Calculations on TaCu3Po4 in Fmm2 (temperature: 300) with Boltzmann equation in PET-MAD, on a structure that the potential relaxed and DFT didn't yield a relative weight of the Wigner coherence term in κ_lat at 300 K (BTE with an ML interatomic potential) of 4.04 %, a four-phonon scattering fraction for heat-carrying phonons at 300 K (BTE, MLIP) of 16.1 %, a phonon mean free path at 50% cumulative lattice thermal conductivity at 300 K (BTE, machine-learning potential) of 32.7 nm, an a-axis lattice thermal conductivity at 300 K (BTE, machine-learned potential) of 1.32 W m⁻¹ K⁻¹, a κ_lat along the b axis at 300 K from the phonon Boltzmann equation with a machine-learned potential of 1.65 W m⁻¹ K⁻¹ and a lattice thermal conductivity along the c axis at 300 K (BTE, MLIP) of 1.02 W m⁻¹ K⁻¹.
Calculations on RbBaTiTaO6 in R3m with r2SCAN meta-GGA yield a net magnetic moment μ of 0.00 Bohr magnetons per atom.